| Crystal | Symmetry | Case | Theory | Remark | Result |
|---|---|---|---|---|---|
| AlH(CH3)(ads) → AlH(ads) + CH3(ads) on Al/Cu-terminated θ CuAl2(101) | - | - | RPBE//rev-vdW-DF2 | - | E_TS − E_IS, with the adsorbed reactant as initial state 0.94 eV |
| V_O–N complex near the a-Al2O3/β-Ga2O3(-201) interface | - | 1.1 Å deep, β-Ga2O3 side of interface 1 | HISS | one site in one model; shallow levels aren't counted | stable charge with the Fermi level at the VBM of β-Ga2O3 1 e; stable charge state at E_F = CBM of β-Ga2O3 -1 e |
| HfO2:La (monoclinic P21/c, 12.5 cat.% La, compensating V_O at 3.12% of O sites, dopants sequentially filling adjacent cation planes ⊥ polar-phase c axis) | - | no external stress, supercell composition Hf28La4O62 | r2SCAN+rVV10 | not checked against measurements; the polar phase is strongly distorted | total energy relative to the ferroelectric orthorhombic phase (Pca21) 5.1 meV per formula unit |
| monoclinic zirconia | P21/c, monoclinic | Sr-on-Zr substitution neighboring an O vacancy defect (Sr_Zr–Vac_O), charge +1, spin 1/2, on the O site with 3 Zr at a mean 2.09 Å, about C1 symmetry, nucleus: Zr with 7 O at 2.04 to 2.19 Å, 2.17 Å from the atom with the most spin | r2SCAN on HSE06 geometries | this charge is never the stable one; the isotropic part is numerically unsure by about 3 MHz; the isotropic part lacks core polarization; in a test radical the isotropic part was over 25% off the all-electron value | isotropic hyperfine parameter a for zirconium-91 12.0 MHz |
| w-aluminum nitride | - | Be-on-Al substitution neighboring a C-on-N substitution (Be_Al–C_N), charge +1, spin 1/2, about Cs symmetry, nucleus: N with 1 C at 1.53 Å, 1 Be at 1.68 Å and 2 Al at 2.02 Å, 1.53 Å from the atom with the most spin | DD-PBE0 on HSE06 geometries | this charge is never the stable one | ¹⁴N Fermi contact hyperfine constant 2.60 MHz; axial part b of the ¹⁴N hyperfine interaction (A∥ = a_iso + 2b) 6.70 MHz; ¹⁴N nuclear quadrupole coupling constant 4.20 MHz; spin density integrated over the atom's Voronoi cell 0.119 electrons |
| a-InGaZnO4 terminated by OH at an areal density of 6.9 nm⁻² | - | band of the O-H stretch of OH bonded to Ga and In (one mode per cell) at the reacting site before the step O-H* + O-AlMe2* → (O)2AlMe* + CH4 (earlier: AlMe3 monomer binds at O-H and loses Me as CH4), slab model with a cell area of 1.2 nm² | r2SCAN+rVV10 | one small patch, and a learned potential made the glass | average length of the bonds undergoing the stretching vibration 0.962 Å |
| the reaction Al(CH3)2Cl* → Al(CH3)2* + Cl* on Al/Ir-terminated IrAl(110) precovered with 2.9 CH2CHCH2 per nm² | - | 1.02 nm² cell | RPBE//rev-vdW-DF2 | the layer rearranges into a higher form than its reference, and a lower one may exist | E_TS − E_IS, with the adsorbed reactant as initial state 1.35 eV; E_TS − E(gas-phase reactant) 1.22 eV |
| wz-AlN:Be,Ge with 16.7% Be and 16.7% Ge as percentages of all cation sites | - | cell relaxed to zero stress, single Al32Be8Ge8N48 SQS, all units switched together via the layered hexagonal phase | r²SCAN | not checked against measurements | transition-state energy for polarization switching, relative to the initial polar state 333.3 meV per formula unit; relative energy of the reversed state (initial state = 0, dopants not redistributed) -0.7 meV per formula unit; spontaneous polarisation along c, taken as half the switched charge 140.1 μC/cm2 |
| reaction NiCp(NO)* → Ni(Cp)* + NO* on Al/Ni-terminated NiAl(110) precovered with 3.0 (Cp) per nm² | - | periodic surface cell of 1.64 square nanometres | rev-vdW-DF2 | this method missed its lab check on clean surfaces' barriers; the clean surface's cell may differ in width | ΔΔE_TS (covered − clean, each vs. gas phase) 0.84 eV |
| clean zincblende ZnS(110) | - | etch step *Zn + *SH + HCl(g) → *Zn-Cl + H2S(g) (HCl turning SH into H2S; once the site has reacted with 1 HCl), in-plane supercell area: 1.22 nm2 | ωB97M-V//r2SCAN+rVV10 | not checked against measurements; a barrierless path may exist | activation barrier relative to the adsorbed state 0.87 eV; energy of the TS referenced to the separated reactants 0.32 eV |
| MeOH adsorbed on α-cristobalite SiO2(101) with 4.9 Cl per nm² | - | coverage 0.61 per nm², intact | r2SCAN+rVV10 | - | Bader charge on the adsorbate (net, positive for electron loss) 0.00 e; change in vacuum level on adsorption -0.23 eV |
| amorphous In-Zn-O with In:Zn = 1:3 | - | O atom (bonded to 2 In and 2 Zn; 2.93 Å from the defect) at an O vacancy holding two H (charge 0; as two H on metals; the missing O was bonded to 1 In and 3 Zn; nearest metals In at 2.0 Å, Zn at 2.1 Å, Zn at 2.1 Å, Zn at 2.3 Å and In at 3.3 Å) | LAK on r2SCAN geometries | such values missed their lab check; a learned potential made the glass | ¹⁷O QCC (C_Q) -2.61 MHz |